First-principles data

Within a mean-field microkinetic model on optB88-vdW//rev-vdW-DF2 (worse than guessing on published processes), Nb(CH3)3Cl2/SiH2Cl2 thermal ALD of NbSi2 (Nb(CH3)3Cl2 dosed first) on Si-terminated NbSi2(10-12) (doses: 10 Pa for 2 s then 100 Pa for 10 s, with 5 s purges) (remark: this model missed its lab check; the model has no sink for the precursor's carbon, so any that stays limits growth; some by-products' volatility is assumed; saturation is unsure, as dense layers rebuild the surface; no growth of NbSi2, with solid C favoured; that may be false, as this functional puts deposition too far uphill) is found to have a net growth per cycle of niobium at a deposition temperature of 200 °C of 0.00 atoms/nm² and a net growth per cycle of silicon at a deposition temperature of 200 °C of 0.00 atoms/nm².